Calculated properties

cubic perovskite MgKF$_3$, Sb atom occupying a Mg lattice site (Sb$_{Mg}$), 1 out of 7; MACE-MPA-0 (machine-learned potential); energy of substitution: 6.30 eV
Sn$_3$Si$_4$Ge$_7$ (I-4m2), neutral Ge antisite on the Si site (Ge$_{Si}$) (site 2 of 2), supercell of 28 atoms; PBE; avg. 1NN radial relaxation around the defect (+ outward, − inward): 0.048 angstrom; maximum atomic displacement in the host lattice: 0.052 angstrom
Cd5ZnS2Se4 (P3m1), neutral Se-on-S antisite (site 2 of 2), 36-atom cell; r2SCAN; avg. 1NN radial relaxation around the defect (+ outward, − inward): 0.085 angstrom; maximum atomic displacement in the host lattice: 0.089 angstrom
TiSiC$_2$ (R3m), B atom occupying a C lattice site (B$_{C}$) (next to 1 Si and 3 Ti), 1 out of 14; PBE (remark: doubtful); net magnetic moment of the simulation cell (spin only): 1 μB
(001) GaYO$_3$ surface (C2/m), 18.1 Å thick; PBEsol; surface energy per unit area: 1.56 J m⁻²
ordered HgS$_{0.5}$Te$_{0.5}$ (R3m), In atom occupying a Hg lattice site (In$_{Hg}$) (next to 1 S and 3 Te), 1 out of 14; PBEsol; density of states N(E) averaged over approximately E$_F$ ± 0.4 eV: 0.102 states/eV per atom
ordered W$_{0.5}$Mo$_{0.5}$Se$_{0.5}$Te$_{1.5}$ (C2/m), ultrathin sheet, 1-layer; HSE06@PBE (remark: doubtful); VBM depth below vacuum: 5.08 eV
ordered Sn$_{0.5}$Si$_{0.5}$O$_2$ (Cmmm), neutral O vacancy defect (Vac$_{O}$) (next to 1 Si and 2 Sn), biaxial ε$_∥$ = +2% on (001) ≡ {001}_tet, 24 atoms/cell, μ$_i$ from the pure elements; LDA (remark: doubtful: it includes the strain energy of another functional's geometry); formation energy E$_f$: 3.79 eV
MgHgS2 (R3m), P substituting for S (next to 1 Hg and 3 Mg), 1 in 14; LDA (remark: doubtful: it includes the strain energy of another functional's geometry); energy of substitution: 3.15 eV
TiTaC2 (R-3m), W substituting for Ta, 1 in 8; PBE; density of states N(E) averaged over approximately E$_F$ ± 0.4 eV: 0.299 states/eV per atom
Mg5Se2Te3 (C2/m), (100) surface, 9.2 Å film; PBE0@PBE; calculated E$_g$: 3.02 eV
ordered BaFe$_2$S$_{1.5}$Se$_{1.5}$ (Amm2), Br atom occupying a Se lattice site (Br$_{Se}$) (4-fold site), 1 out of 6; PBEsol; a-axis length: 5.255 angstrom; c lattice constant: 11.46 angstrom; average distance from the impurity site to the 4 nearest atoms: 2.504 angstrom
Ti4InAlC2 (P-6m2), neutral Al-on-Ti antisite (site 1 of 2), 32-atom cell, from the pure elements; PBE; formation energy E$_f$: 1.86 eV
(110) V$_2$Cd$_2$O$_7$ surface (C2/m), 10.9 Å thick; PET-OMat-S (machine-learned potential); surface energy per unit area: 0.36 J m⁻²
(110) cubic Li$_3$Sb surface, 9.3 Å thick; PBE; VBM depth below vacuum: 3.78 eV; vs expt.: Li3Sb (α, Na3As type, P63/mmc): ionisation energy 3.9 eV (photoemissive threshold)
(11-20) AgPt surface (P-6m2), 5.6 Å thick; PBE; WF: 4.75 eV
(100) Fe$_6$Mn surface (C2/m), 10.1 Å thick; r2SCAN; density of states N(E) averaged over approximately E$_F$ ± 0.2 eV: 0.870 states/eV per atom; spin polarization near the Fermi level: -64.48 %; maximum spin magnetic moment on a single atom: 3.073 μB
ordered Cd$_{0.5}$Zn$_{0.5}$Se$_{0.5}$Te$_{0.5}$ (R3m); HSE06@PBE; calculated E$_g$: 1.46 eV
ordered W$_{0.6}$Mo$_{0.4}$Si$_2$ (C2/m); r2SCAN; density of states N(E) averaged over approximately E$_F$ ± 0.4 eV: 0.095 states/eV per atom
YPtGa3 (I-4m2), neutral Pt-on-Ga antisite (5-fold site), 25-atom cell; r2SCAN; avg. 1NN radial relaxation around the defect (+ outward, − inward): 0.017 angstrom; maximum atomic displacement in the host lattice: 0.289 angstrom
(10-10) InP surface (P6$_3$/mmc), 6.7 Å thick; PBE; density of states N(E) averaged over approximately E$_F$ ± 0.2 eV: 0.463 states/eV per atom
YTh3 (Pm-3m); PBEsol; atomic volume: 30.5 Å^3/atom
Ca$_{12}$N$_4$AsP$_3$ (Pm); PBE; harmonic average of the effective mass of holes over crystal directions: 0.387 m0; mixing enthalpy with respect to Pnma Ca$_3$NAs and Pnma Ca$_3$NP: 1.825 meV/atom
ordered W$_{0.625}$Mo$_{0.375}$ (C2/m), Re atom occupying a Mo lattice site (Re$_{Mo}$) (next to 4 Mo and 4 W), with 16.7% rhenium; PBEsol; density of states N(E) averaged over approximately E$_F$ ± 0.4 eV: 0.557 states/eV per atom